Calculated properties

formula, symmetry, system, functional, remark, result
Sr2Ge4Te5S, C2/m, -, DFT (PBEsol), -, volume 28.1 A^3/atom
Sc3TiIn4 intermetallic, #139, -, PBEsol+SOC, -, DOS near EF (about ±0.2 eV) 0.851 states/eV per atom; largest on-site spin moment 0.955 μ_B; maximum on-site orbital magnetic moment (absolute value) 0.022 μ_B
Nb2Co2GaSb, I-42d, -, PET-OMat-S (machine-learned potential), -, E_form -0.37 eV atom⁻¹
indium gallium aluminum antimonide In2GaAl3Sb6, #115, -, r2SCAN meta-GGA, -, volume 31.2 A^3/atom
Ba2ZnH6, P-3m1, "+2.4% biaxial strain in the (0001) plane, other dimensions held", DFT (PBEsol), without LO-TO splitting, highest phonon wavenumber at q = 0 (without LO–TO splitting) 1156 cm-1
Ti2AlN MAX phase, -, -2% uniaxial strain along [1-100], DFT-LDA, -, volume 12.4 A^3/atom
CdHg3SeTe3, Amm2, -, Stillinger-Weber (force field), -, wavenumber of the lowest-lying optical phonon at the Brillouin zone centre (negative if imaginary) 41.19 cm-1
NaCaAt3, #194, -, DD-r²SCANH, -, calculated electronic band gap 3.64 eV
Pt2AsP3, #4, -, LAK, doubtful: it includes the strain energy of another functional's geometry, E_form -0.64 eV atom⁻¹
silver mercury indium telluride AgHg2InTe4, #121, -, PET-OMAD-S (machine-learned potential), -, volume 33.9 A^3/atom
BaZrAg intermetallic, #129, -, r²SCAN+SOC, -, volume 31.0 A^3/atom
PtSnS2Te2, #156, -, r²SCAN+D3(BJ), -, mass density 6.931 g/cm^3; mean nearest-neighbour distance 2.642 Å; a 3.834 Å; c lattice constant 11.91 Å; Pt-site bond length averaged over the 6 nearest neighbours 2.660 Å
ruthenium germanide RuGe2, #12, -, PET-OMAD-S (machine-learned potential), -, wavenumber of the lowest-lying optical phonon at the Brillouin zone centre (negative if imaginary) 117.0 cm-1
ThCr2Si2-type LaCo2P2, -, at 6 GPa, vdW-DF2, -, volume 16.5 A^3/atom
TiCr2Mn intermetallic, #216, -, optB88-vdW, -, DOS near EF (about ±0.2 eV) 0.731 states/eV per atom; Fermi-surface average of vF 3.901 10⁵ m/s
RbKSb2S4, #5, -0.8% biaxial strain in the (001) plane, PET-OMat-S+D3(BJ) (machine-learned potential), -, E_strained − E_unstrained 0.481 meV per atom; mean in-plane stress (negative in compression) -0.327 GPa
sodium fluoride NaF2, #12, -, DFT (PBEsol), -, volume 12.8 A^3/atom
Be2Sn2PAs3, #5, "+3% biaxial strain in the (001) plane, other dimensions held", HSE06 hybrid DFT, -, wavenumber of the lowest-lying optical phonon at the Brillouin zone centre (negative if imaginary) 91.84 cm-1
Al3PAs2, #156, -, DFT (PBEsol), -, "wavenumber of the lowest-lying optical phonon at the Brillouin zone centre (negative if imaginary) 65.27 cm-1; relative permittivity εr (electronic contribution, averaged over directions) 9.107; lattice thermal conductivity (κxx + κyy + κzz)/3 at 300 K 46.49 W m⁻¹ K⁻¹; lattice thermal conductivity perpendicular to the c axis at 300 K 50.98 W m⁻¹ K⁻¹; c-axis lattice thermal conductivity at 300 K 37.50 W m⁻¹ K⁻¹; isotropic average of the lattice thermal conductivity tensor at 300 K in the absence of isotopic disorder 46.49 W m⁻¹ K⁻¹"
In7AsSb6, #160, -, DFT (PBEsol), without LO-TO splitting, highest phonon wavenumber at q = 0 (without LO–TO splitting) 203 cm-1
NiRu2 intermetallic, #164, -, DFT (PBEsol), -, bulk modulus 290 GPa
Al3NPAs, #44, -, PBEsol on HSE06 bands with spin–orbit coupling, doubtful, "μn (300 K, normal to strain plane) 1241 cm²/Vs"
BaSrPCl, R3m, -, DFT (PBEsol), without LO-TO splitting, highest phonon wavenumber at q = 0 (without LO–TO splitting) 234 cm-1
Ce2Rh, R-3m, -, DFT (PBEsol), -, wavenumber of the lowest-lying optical phonon at the Brillouin zone centre (negative if imaginary) 51.24 cm-1